DFT results

Formula & Space group & Method & Volume [Å³/atom] \\
\hline
ScP2 & P6/mmm, hexagonal & PET-OMAD-S (machine-learned potential) & 16.0 \\